amorphous oxide of Ga and Zn in the atomic ratio 1:2, O atom (bonded to 2 Ga and 1 Zn at 1.87 to 2.03 Å), melt-quench model no. 1, without defects by LAK on r2SCAN geometries (remark: such values missed their lab check; a learned potential made the glass) → C_Q(¹⁷O) -4.05 MHz
amorphous In-Ga-Zn oxide (In:Ga:Zn = 2:1:1), O atom (bonded to 1 Ga and 2 Zn at 1.76 to 1.93 Å), defect-free, quenched sample 7 by r2SCAN with semicore states (remark: such values missed their lab check; a learned potential made the glass) → C_Q(¹⁷O) 4.70 MHz
amorphous oxide of In and Ga in the atomic ratio 1:5, O atom (bonded to 4 Ga; 2.85 Å from the defect) at an O vacancy holding two H (charge +2; as one H on metal and a hydroxyl; the missing O was bonded to 1 In and 3 Ga; nearest metals Ga at 1.9 Å, Ga at 2.2 Å, Ga at 2.3 Å, In at 2.5 Å and Ga at 3.6 Å) by r²SCAN (remark: such values missed their lab check; a learned potential made the glass) → C_Q(¹⁷O) -4.28 MHz, asymmetry parameter η of the electric field gradient tensor 0.51
amorphous oxide of Ga and Zn in the atomic ratio 1:1, O atom (bonded to 2 Ga and 1 Zn at 1.82 to 2.04 Å), melt-quench model no. 1, without defects by r2SCAN with semicore states (remark: such values missed their lab check; a learned potential made the glass) → C_Q(¹⁷O) 5.73 MHz
amorphous InGaZnO4 quenched at 3 K/ps, O atom (bonded to 1 In, 1 Ga and 2 Zn; 2.82 Å from the defect) (the lower in coupling of 2 such) at an O vacancy holding one H (charge -1; as H on metal; the missing O was bonded to 1 In, 1 Ga and 2 Zn; nearest metals Ga at 1.2 Å, Ga at 1.7 Å, Ga at 2.8 Å, Zn at 3.0 Å and In at 3.3 Å) by LAK on r2SCAN geometries (remark: such values missed their lab check; a learned potential made the glass; it may ionize in a larger cell; metals trap two of the electrons, and in HSE06 such forms are almost never as stable as charge +1; the sign means little, as η is near 1) → C_Q(¹⁷O) -1.23 MHz
amorphous In-Ga-Zn oxide (In:Ga:Zn = 1:1:2), O atom (bonded to 1 In and 3 Zn; to 1 In, 1 Ga and 2 Zn without the defect; 2.70 Å from the defect) at an O vacancy holding one H (charge +1; as H on metal; the missing O was bonded to 1 In, 1 Ga and 2 Zn; nearest metals Zn at 1.9 Å, Ga at 1.9 Å, In at 2.2 Å, Zn at 2.4 Å and In at 3.4 Å) by HSE06 on r2SCAN geometries (remark: such values missed their lab check; a learned potential made the glass) → C_Q(¹⁷O) 2.14 MHz
amorphous In-Ga-Zn oxide (In:Ga:Zn = 5:1:3), O atom (bonded to 3 In and 1 Ga; 3.43 Å from the defect) at an O vacancy (charge 0; the missing O was bonded to 2 In, 1 Ga and 1 Zn; nearest metals Ga at 1.7 Å, Zn at 1.7 Å, In at 2.5 Å, In at 3.0 Å and Ga at 3.5 Å) by HSE06 on r2SCAN geometries (remark: such values missed their lab check; a learned potential made the glass) → C_Q(¹⁷O) 2.43 MHz
amorphous oxide with a metal composition of In:Ga:Zn = 1:4:1, O atom (bonded to 3 Ga; 3.27 Å from the defect) at an O vacancy holding one H (charge -1; as H on metal; the missing O was bonded to 1 In and 2 Ga; nearest metals Ga at 1.7 Å, In at 1.8 Å, Ga at 2.3 Å, Ga at 3.2 Å and Ga at 3.3 Å) by HSE06 on r2SCAN geometries (remark: such values missed their lab check; a learned potential made the glass; metals trap two of the electrons, and in HSE06 such forms are almost never as stable as charge +1) → C_Q(¹⁷O) 4.79 MHz